When SrLaAu3 (Cmcm, orthorhombic) is calculated with r2SCAN+SOC (remark: doubtful: it includes the strain energy of another functional's geometry), the ΔHf is -0.85 eV/atom. When a neutral Te vacancy (site 5 of 6) in CdHg5Te6 (P3m1) (36-atom cell, from the pure elements) is calculated with HSE06 (remark: doubtful: it includes the strain energy of another functional's geometry), the formation enthalpy is 1.59 eV. We ran PBEsol on V2Pt9Au (P4/mmm, tetragonal) and found that its electronic density of states near the Fermi level (within about 0.4 eV) is 0.996 states/eV per atom, its spin polarisation near the Fermi level is 23.87 % and its maximum local spin moment is 0.526 μB. We ran LDA on a neutral Zn-on-Al antisite (13-fold site) in FeZn2Al6 (P-62m) (27-atom cell, from the pure elements) (remark: doubtful: it includes the strain energy of another functional's geometry) and found that its formation enthalpy is 0.27 eV. We ran PBEsol on the (11-20) face of CsClF6 (R-3, rhombohedral) (3.9-Å-thick slab) and found that its surface energy per unit area is 0.07 J/m². When V2O3 (R-3c) is measured, the ordered moment is 1.2 μB (for V). When corundum-type V2O3 is calculated with PBEsol, the electronic density of states near the Fermi level (within about 0.4 eV) is 0.513 states/eV per atom, the spin polarisation near the Fermi level is 22.92 % and the maximum local spin moment is 0.870 μB. We ran HSE06 on Zn replacing Cu in ZrAuCu (P-6m2, hexagonal) (substitution level 1/12) (remark: doubtful: it includes the strain energy of another functional's geometry) and found that its energy of substitution is -0.46 eV. When Ta5TiWCo5 (Cm, monoclinic) is calculated with PBEsol (remark: not the ground state), the ΔHf is -0.13 eV/atom. We ran MACE-MPA-0 (machine-learned potential) on LaLu3O6 (Cm, monoclinic) and found that its volume is 13.9 Å^3/atom. We ran r2SCAN+D3(BJ)+SOC on RhAuCuZn (F-43m, cubic) and found that its ΔHf is -0.22 eV/atom. We ran PET-OMat-S (machine-learned potential) on Ca3Hf2TaN6 (C2/m, monoclinic) and found that its minimum optical phonon frequency ω_min at the Γ point (imaginary modes negative) is 84.38 cm⁻¹. When a neutral missing Pt atom (9-fold site) in Pt3Sn2 (Cmcm, orthorhombic) (supercell of 30 atoms, under platinum-rich conditions) is calculated with PBEsol, the formation enthalpy is 0.94 eV. When Ga6PAs5 (P31m, trigonal) is calculated with HSE06, the computed widest band gap in the vicinity of the Fermi level is 1.539 eV and the computed electronic gap between occupied and empty levels is 1.539 eV. We ran optB88-vdW on a neutral missing Ta atom in TaSnS2Se2 (P-3m1, trigonal) (24-atom simulation cell, with respect to the elemental phases) (remark: doubtful: it includes the strain energy of another functional's geometry) and found that its formation enthalpy is 2.91 eV. When WCoNi2 (I4/mmm, tetragonal) is calculated with PBEsol, the electronic density of states near the Fermi level (within about 0.4 eV) is 0.929 states/eV per atom. We ran r2SCAN on neutral antisite Fe on the Ni sublattice (next to 4 Fe, 4 Ni and 4 Pt) in Fe3Pt2Ni3 (Pmmm, orthorhombic) (32-atom simulation cell, with respect to the elemental phases) and found that its formation enthalpy is -0.01 eV.